Calculated properties

Crystal, Symmetry, Case, Method, Vacuum work function [eV]
Sc3C2, R-3m, (0001) surface, r2SCAN+D4, 3.80
Fe₁₂Tc(145̄0) surface, "R3̄, rhombohedral", -, r²SCAN, 4.20
Cu₄Nd₃Ge₄(011) surface, "Immm, orthorhombic", -, PBEsol, 3.47
SnWTa₂(221) surface, "P4₂/mmc, tetragonal", -, r²SCAN, 4.07
CuNi₄La(112̄1) surface, "P6̄m2, hexagonal", -, r²SCAN, 3.74
In₂Ag₂Ba(011) surface, "Pnma, orthorhombic", -, r²SCAN, 2.83
Cu3Ga, P63/mmc, (20-21) surface, r²SCAN, 4.76
RhNb₂Zr₂(107) surface, "I4/mmm, tetragonal", -, r²SCAN, 4.06
Mn₂K₃O₈(101̄1) surface, "R3̄m, rhombohedral", -, r²SCAN, 3.90
La₅As₄Se(001) surface, "Immm, orthorhombic", -, r2SCAN+rVV10, 2.53
Co₃Ti₂Zr(102) surface, "P4/mmm, tetragonal", -, r²SCAN, 3.87
Li4Mg, R-3m, (0001) surface, r2SCAN+rVV10, 3.32